Zr4Mo2In3C3 in C2/c; DFT (r2SCAN); density of states at the Fermi energy 0.35 per eV per atom
Fe2HfPd8 in C2/m; DFT (r2SCAN); density of states at the Fermi energy 0.55 per eV per atom
CsCl-type thorium monoselenide; DFT (r2SCAN); density of states at the Fermi energy 0.41 per eV per atom
Ge4Ni4Sr in I4/m; DFT (r2SCAN); density of states at the Fermi energy 0.16 per eV per atom
Pd4Pt in I4/m; DFT (r2SCAN); density of states at the Fermi energy 1.29 per eV per atom
AuGaPt2 in P4/mmm; DFT (r2SCAN); density of states at the Fermi energy 0.23 per eV per atom
SrPd2Ga4 in Pnma; DFT (r2SCAN); density of states at the Fermi energy 0.30 per eV per atom
GaMn2Pt5 in Pbam; DFT (r2SCAN); density of states at the Fermi energy 0.36 per eV per atom
BMnOP in Pmc21; DFT (r2SCAN); density of states at the Fermi energy 0.065 per eV per atom
PtSn2 in Pnnm; DFT (r2SCAN); density of states at the Fermi energy 0.49 per eV per atom
GaGePt4 in P4/mmm; DFT (r2SCAN); density of states at the Fermi energy 0.14 per eV per atom
Ni9PtTi2 in P4/mmm; DFT (r2SCAN); density of states at the Fermi energy 0.84 per eV per atom
Au7Pd5 in C2/m; DFT (r2SCAN); density of states at the Fermi energy 0.40 per eV per atom
TaRhB2 in Pnma; DFT (r2SCAN); density of states at the Fermi energy 0.46 per eV per atom
Al3CrGe2Zr3 in P-62m; DFT (r2SCAN); density of states at the Fermi energy 0.60 per eV per atom
CoLa3Mg in C2/m; DFT (r2SCAN); density of states at the Fermi energy 1.03 per eV per atom
NiRh2Sc in P4/mmm; DFT (r2SCAN); density of states at the Fermi energy 0.98 per eV per atom
Ca6Au3Zn in P21/m; DFT (r2SCAN); density of states at the Fermi energy 0.62 per eV per atom
Nb5Sn6Ti5 in Amm2; DFT (r2SCAN); density of states at the Fermi energy 0.58 per eV per atom
AsHf4Ir in P4/mcc; DFT (r2SCAN); density of states at the Fermi energy 0.75 per eV per atom
La6P2TeSe3 in C2/m; r2SCAN+rVV10; density of states at the Fermi energy 0.39 per eV per atom
InTi6V in R-3m; DFT (r2SCAN); density of states at the Fermi energy 0.71 per eV per atom
Ag2Al3Y3 in Cmcm; DFT (r2SCAN); density of states at the Fermi energy 0.57 per eV per atom
Ba2AgTeO6 in Fm-3m; DFT (r2SCAN); density of states at the Fermi energy 0.28 per eV per atom
Au2Pt3 in R-3m; DFT (r2SCAN); density of states at the Fermi energy 1.03 per eV per atom
CaY5Ag6 in Cmmm; DFT (r2SCAN); density of states at the Fermi energy 0.60 per eV per atom
Ba2SnZn2 in Cmmm; DFT (r2SCAN); density of states at the Fermi energy 0.49 per eV per atom
IrMg2Pt9 in P4/mmm; DFT (r2SCAN); density of states at the Fermi energy 0.83 per eV per atom
Ag2CuMg in I-4m2; DFT (r2SCAN); density of states at the Fermi energy 0.28 per eV per atom
Pd14PtTe in Amm2; DFT (r2SCAN); density of states at the Fermi energy 1.32 per eV per atom
InScZn2 in P4/mmm; DFT (r2SCAN); density of states at the Fermi energy 0.58 per eV per atom
GaIn2Zn in R3m; DFT (r2SCAN); density of states at the Fermi energy 0.36 per eV per atom